First-principles data

Q: What does ωB97M-V/SMD//B3LYP-D4 give for the aqueous cleavage of the Si-O bond of Si(OH)3-OB(OH)3⁻ (a cluster model of borosilicate glass) by water (3 further explicit waters, in pure water, associative path) (remark: this method missed its lab check; in ωB97M-V/SMD it lies below a neighboring minimum, so is no barrier from that side)?
A: The Gibbs free energy of the first transition state (Si-O bond formation and H transfer) relative to the separated reactants at 25 °C is 68.1 kJ mol⁻¹.

Task: estimate the PBE0-D3(BJ)//ωB97X-D3(BJ) result for the gas-phase dissociative electron attachment e⁻ + Al(C5Me5)Me2 → AlMe2 + C5Me5⁻ (remark: not checked against measurements).
Answer: minimum energy thermochemically required for the reaction at 0 K 1.94 eV

Task: estimate the harmonic transition-state theory on optB88-vdW//rev-vdW-DF2 result for the reaction Me-amd* → CH3NC(CH3)NCH2* + H* on Ru/Si-terminated CsCl-type RuSi(110) (Me-amd: N,N'-dimethylacetamidinate) (remark: the same calculation in rev-vdW-DF2 missed its lab check on barriers).
Answer: base-10 logarithm of the forward reaction rate constant in s⁻¹ at 200 °C 2.4, base-10 logarithm of the forward reaction rate constant in s⁻¹ at 300 °C 4.3, base-10 logarithm of the forward reaction rate constant in s⁻¹ at 400 °C 5.6 and log10 of the reverse reaction rate per site in s⁻¹ at unit coverages and 300 °C 6.2

Task: estimate the harmonic transition-state theory on rev-vdW-DF2 result for the surface reaction CH3C(O)NCH_ads → CH3C(O)NC_ads + H_ads on single-crystal Ru(10-15) (remark: this method missed its lab check on barriers).
Answer: base-10 logarithm of the forward reaction rate constant in s⁻¹ at 200 °C 10.1, base-10 logarithm of the forward reaction rate constant in s⁻¹ at 300 °C 10.7, base-10 logarithm of the forward reaction rate constant in s⁻¹ at 400 °C 11.1 and log10 of the reverse reaction rate per site in s⁻¹ at unit coverages and 300 °C 5.5